Calculated properties

Task: estimate the rSCAN result for elpasolite Cs$_{2}$NaYbCl$_{6}$ (biaxial ε$_{∥}$ = -2.4%, (001) plane) (remark: doubtful).
Answer: hole mass (harmonic mean over directions) 1.691 m_e

Q: What does PBEsol give for hexagonal diamond Si [P63/mmc]?
A: The mean electron mass is 0.27 electron masses.
Experiment gives Si (phase not stated) an electron mass of 0.19 m_e (smallest effective mass).